Computed values

FeTi6S12 (space group C2/m) / DFT-r2SCAN / cell volume per atom 19 Å³ per atom
barium scandium oxide (BaScO3) (space group No. 221) / DFT-r2SCAN / minimum Sc–O interatomic distance 2.09 Å / minimum Ba–O interatomic distance 2.95 Å
Hf-Cu-Ag compound Hf2Cu3Ag (space group No. 99) / DFT-r2SCAN / mean atoms-in-molecules (AIM) charge on Hf 1.41 e / mean atoms-in-molecules (AIM) charge on Cu -0.68 e / mean atoms-in-molecules (AIM) charge on Ag -0.79 e
strontium iridium oxide (Sr7Ir4O15) (space group No. 4) / DFT-r2SCAN / net magnetic moment μ 0.0 μB per atom
Mg-Hf-Ti compound MgHfTi (space group No. 63) / DFT-r2SCAN / absorption cross section per unit volume of a small sphere in water from 400 to 700 nm 13 μm²/μm³ / absorption cross section per unit volume of a small sphere in water from 700 to 1350 nm 3.3 μm²/μm³
Zr2Fe2Si2C (space group No. 12) / DFT-r2SCAN / net magnetic moment μ 0.0 μB per atom
NbP2NCl12 (space group No. 15) / r2SCAN+rVV10 / electron occupation of the 3p subshell per chlorine atom 5.2 / band center ε_3p − E_VBM of occupied Cl states -2.11 eV
La-Pd-Al compound La3Pd2Al4 (space group No. 12) / DFT-r2SCAN / orbital-resolved DOS at EF for La 5d (eV⁻¹ per La atom) 0.49 / orbital-resolved DOS at EF for La 4f (eV⁻¹ per La atom) 0.060 / orbital-resolved DOS at EF for Pd 4d (eV⁻¹ per Pd atom) 0.11 / orbital-resolved DOS at EF for Al 3p (eV⁻¹ per Al atom) 0.33
LaMg11Al (space group C2/m) / DFT-r2SCAN / imaginary part of the interband dielectric function at 0.5 eV 73 / imaginary part of the interband dielectric function at 0.75 eV 68 / imaginary part of the interband dielectric function at 1 eV 64 / imaginary part of the interband dielectric function at 1.25 eV 63 / imaginary part of the interband dielectric function at 1.5 eV 45 / imaginary part of the interband dielectric function at 2 eV 19
dysprosium aluminum germanide (Dy2AlGe2) (space group No. 127) / DFT-r2SCAN / mean Bader basin volume V_Bader of Dy 17.6 Å³ / mean Bader basin volume V_Bader of Al 17.2 Å³ / mean Bader basin volume V_Bader of Ge 25.9 Å³
Ba3Sn2P4 (space group P21/c) / r2SCAN+rVV10 shifted to the HSE06 gap / refractive index at 589 nm in a direction 53° from the a axis 3.59 / refractive index nb at 589 nm 3.87 / refractive index at 589 nm at 31° to the c axis 3.93
monoclinic Y2WO6 / DFT-r2SCAN / hole eff. mass (14° from c) 4.8 m₀ / hole effective mass along the b axis 5.8 m₀ / mh* (14° from a*) 6.7 m₀